Calculated properties

At the HSE06 ΔSCF on r²SCAN+rVV10 geometries level, a Mo atom (in MoO2; bonded to 2 O, and to 3 O of the surface) of the adsorbed product of the step O-H* + O-MoO2Cl* → (O)2MoO2* + HCl (earlier: MoO2Cl2 binds at O-H and loses Cl as HCl) on hydroxylated monoclinic HfO2(001), with 7.6 bridging OH per nm² (coverage 0.95 per nm²) (remark: its lab check passed, but had no case like this; its calibration, in a metal, may not carry over; the product may have lower forms; less sure, as electrons probably drifted into a level that the hole pulls down; functionals disagree widely; less sure for a transition metal in a compound) shows a Mo 3d5/2 core-level binding energy (CLBE, from the surface's pre-adsorption vacuum level, aligned to one measured peak) of 238.29 eV.

At the r²SCAN+rVV10//rev-vdW-DF2 level, the reaction AlH(CH3)2Cl* → AlH(CH3)2* + Cl* on Al/Ru-terminated RuAl(110) (remark: this method puts whole depositions too far uphill; the slab's lower magnetic state isn't used) shows a ΔE_rxn (species adsorbed separately) of -0.52 eV.

At the LDA on r²SCAN+rVV10 geometries level, an M-phase (P21/c) Hf₀.₅Zr₀.₅O₂ (-111) film with 6 layers of metal ions and vacuum on both sides (Hf and Zr in alternate planes, 2×1 cell, bare, doped with 2 Y for Hf and 1 O vacancy per 88 Å² cell, dopants in the outermost cation layer) (remark: not checked against measurements) shows a dissolution energy of bixbyite Y₂O₃ with displaced host cations forming monoclinic HfO₂ of -0.488 eV per Y and a change in the vacuum level difference across the slab relative to the undoped slab (surface closer to the dopants minus surface farther away) of -0.51 eV.

According to ωB97M-V//ωB97X-D3(BJ), the protonolysis reaction Ga(CH₃)₃ + (CH₃)₂NNH₂ → Ga(CH₃N(CH₃)NH)(CH₃)₂ + CH₄ in the gas phase (remark: this method missed its lab check on activation energies) has a ΔH‡(298 K) relative to separated reactants on the singlet surface of 57.2 kJ/mol.

At the transition-state theory on r²SCAN+rVV10 level, the etch step CH3F(g) → CH3 (on 1 O) + F (on 3 La), with the surface's La-O formed (CH3F breaking its C-F bond) on bare (0001) face of hexagonal-phase La₂O₃ (simulation box with 1.20 nm² in-plane area) (remark: not checked against measurements) shows a base-10 logarithm of the reaction rate in s⁻¹ per unoccupied site, starting from the gaseous reactant at 1 Torr and 25 °C of -23.7, a base-10 logarithm of the reaction rate in s⁻¹ per unoccupied site, starting from the gaseous reactant at 1 Torr and 250 °C of -12.5, a base-10 logarithm of the reaction rate in s⁻¹ per unoccupied site, starting from the gaseous reactant at 1 Torr and 600 °C of -6.3, a decadic logarithm of the barrier-crossing rate constant in s⁻¹ from the adsorbed state at 25 °C of -20.4, a decadic logarithm of the barrier-crossing rate constant in s⁻¹ from the adsorbed state at 250 °C of -6.7 and a decadic logarithm of the barrier-crossing rate constant in s⁻¹ from the adsorbed state at 600 °C of 0.7.

At the HISS + transition-state theory with a kT/h prefactor level, a vacant N site close to the coherent, pseudomorphic Al₀.₂₅Ga₀.₇₅N/GaN(0001) interface (4.2 Å into the GaN from interface 1, the Ga face, (0001), of GaN against Al0.25Ga0.75N, total charge +2, reaction: H in the N vacancy → the vacancy + H on a nearby anion) (remark: one path at one site in one model; not checked against measurements) shows a log10(k_forward [s⁻¹]), ZPE included, at 125 °C of -21.0 and a log10(k_forward [s⁻¹]), ZPE included, at 400 °C of -6.9.

At the rev-vdW-DF2 level, HCOO adsorbed on Ir(211) precovered with 1.8 CH2CHCH2 per nm² (1.09 nm² cell) shows a net QTAIM charge on the adsorbate of -0.55 e, an adsorption-induced work function change of -0.10 eV and a highest unscaled harmonic adsorbate frequency ω_max of 2970 cm^-1.

According to HSE06 hybrid DFT, Sc on Hf's site next to W on Hf's site in HfZrO4 (Pc) (an ordered alloy, in its lowest form at each charge) (remark: not checked against measurements) has a relaxation volume ΔV_rel of the -1 charge state, Fermi energy at the valence band edge of -1.9 Å3 and a relaxation volume in charge state -1 with the Fermi level at the conduction band minimum of -3.7 Å3.

According to rev-vdW-DF2, the surface reaction Al(CH₃)₃_ads → Al(CH₃)₂_ads + CH₃_ads on Mo(321) with an Al precoverage of 5.4 × 10¹⁴ atoms/cm² (slab area 1.11 × 10⁻¹⁴ cm² per cell) (remark: the barrier may be too low, as DFT didn't follow the whole path) has a transition-state Al–C bond length for the bond being broken of 2.21 Å, an imaginary frequency of the transition state (magnitude, rigid slab) of 147 cm^-1, a q_Bader(ads) at the TS of -0.23 e and a ZPE difference between transition state and initial state of -0.01 eV.

At the r²SCAN on r²SCAN+rVV10 geometries level, reacted F2 (split into F (on As) and F (on Ga)) on bare GaAs(110) surface (adsorbate coverage of 0.74 per nm²) (remark: other products may be lower) shows a ΔE_vac relative to the adsorbate-free surface of 0.44 eV.

According to r²SCAN-D4//ωB97X-D3(BJ), the product complex of the vapor-phase ligand exchange Co(C5H7O2)2 + SiCl₄ → Co(C5H7O2)Cl + SiCl₃OC(CH₃)(CHC(CH₃)(O)) (quartet; acac: acetylacetonate) (remark: not checked against measurements) has an enthalpy change from the free reactants at 298 K of -29.2 kJ/mol.

At the RPBE on r²SCAN+rVV10 geometries level, a shorted capacitor of polar (Pca21) Hf0.5Zr0.5O2 (001) between Si-ended CoSi2(001) electrodes (12 cation planes thick, ordered alloy, fluorite-type CoSi2 strained to fit the film, abrupt single-domain model, polarization counted from cubic fluorite) (remark: the same calculation in r2SCAN+rVV10 missed its lab check; the electrode is strained by up to 5.1%; includes any change in the interface's bonding) shows a change in electron Schottky barrier height on polarization reversal (P away from minus toward the electrode) of -0.02 eV.